Computed values

When the band of the antisymmetric Al-C stretch of CH3 bonded to two Al (mixed with the symmetric Al-C stretch of CH3 bonded to Al; one mode per cell) at the reacting site after the step O-SiMe3* + Al2Me6 → O-Al2Me5* + SiMe4 (earlier: SiMe3(NMe2) binds at O-H and loses NMe2 as HNMe2) on α-cristobalite SiO2(101) surface with 4.9 single silanol groups per nm² (1.6 nm² cell) is calculated with r²SCAN+rVV10 (remark: the product may have lower forms), the average length of the stretching bonds is 2.032 Å, the Cartesian interatomic force constant along the bond is 7.2 eV/Å² and the participation of the named motion in the band is 41 %.